Simulation summary

Task: estimate the PBE0-D3(BJ)/SMD//B3LYP-D4 result for the aqueous oxidation of the Si-Si bond of Si(GeH3)(SiH3)(OH)-SiH3 (a cluster model of SiGe) by peracetic acid (3 further explicit waters, etchant at 1 mol/L, multistep oxidation) (remark: this method missed its lab check; the change with temperature is unreliable).
Answer: log₁₀(k_TST/s⁻¹) per bond (80 °C, [etchant] = 1 M) -0.8

Q: What does r²SCAN+rVV10 give for a free-standing (110) slab of polar orthorhombic (Pca21) HfO2 with 8 cation layers (polar axis along c, 4 H2O adsorbed on each surface per 36 Å² cell) (remark: not checked against measurements; some molecules are loosely bound and turn easily; sensitive to the arrangement of H)?
A: The size of the vacuum-level shift from one face to the other is 0.00 eV and the ionization energy shift with respect to the bare film (referenced to the bulk band edge, average of both faces) is 0.52 eV.

Task: estimate the HSE06 result for Si incorporated on the O sublattice (Si_O) in alpha-Al2O3 [R-3c] (Δμ_i = 0 for all elements, relative to the elemental phases) (remark: an unsure finite-size correction; not checked against measurements).
Answer: defect formation energy at the valence band maximum (q = +6) -7.80 eV

Task: estimate the PBE0-D3(BJ)//ωB97X-D3(BJ) result for gaseous PbMe4 (name: tetramethyllead) (remark: not checked against measurements).
Answer: IP_vert 8.86 eV and adiabatic IP 8.02 eV